DFT results

1. rearranged form of amorphous InGaZnO4 with OH, recoil ejection of Ga(OH) from the surface, COM kick to Ga(OH) along the outward normal, E_recoil = 16.61 eV, 3 Ga-O bonds to slab, group's Ga at depth 2.48 Å from topmost atom, A_cell = 1.16 nm², T = 0 K, one run: r2SCAN molecular dynamics (remark: may be off, as the trajectory didn't conserve energy well; a learned potential made the glass) peak restoring force on the Ga(OH) group 5.42 eV/Å, Ga(OH) rise at max. force 1.26 angstrom, angle between the GaO(OH) velocity and the surface normal at the moment of escape 55 deg, translational kinetic energy of GaO(OH) parallel to the surface at the moment of escape 1.95 eV, rovibrational kinetic energy of GaO(OH) as it clears the surface 0.66 eV, instantaneous kinetic energy of the substrate atoms as the GaO(OH) breaks clear 1.97 eV